DFT results

According to TASK, O_i near the a-Al2O3/a-In3GaZn2O8 interface (a-Al2O3 side, 5.6 Å from interface 1, nearest neighbors 1 Al and 1 O (q = 0), 3 Al (q = -2)) (remark: one site in one model; shallow levels aren't counted; the defect moves or rebonds away from this site; its depth differs with its charge) has an energetically favored charge state with the Fermi level at the top of the valence band of amorphous In3GaZn2O8 of 0.00 e and a stable charge state at the CBM of amorphous In3GaZn2O8 of -2 e.